Computed values

- fcc Rh(111) junction with an B areal density of 3.6 × 10¹⁸ m⁻² between the two Rh leads, stacking from bottom to top, close-packed rows parallel, leads aligned: RPBE (remark: the same calculation in r2SCAN missed its lab check; an idealized interface) separation energy per unit area at the weakest plane 3.52 J/m²
- Σ13 [001] STGB on the (510) plane in BCC W: DFT (r2SCAN) (remark: not checked against measurements) work of separation, W_sep 5.96 J/m²